[DFT-PBEsol] monoclinic HfVO₄ [P2₁/c, No. 14], (001)-oriented surface, 14.6 Å film: density of states within about 0.2 eV of the Fermi energy = 0.376 states/eV per atom, spin polarization around the Fermi energy = 99.99 %, largest local magnetic moment (spin contribution) = 1.181 Bohr magnetons
[PET-MAD-S 1.6 (machine-learned potential)] hexagonal Hf₆VAs₂ [P6̄2m, No. 189], (101̄0)-oriented surface, 6.4 Å film: surface energy σ = 1.74 J m-2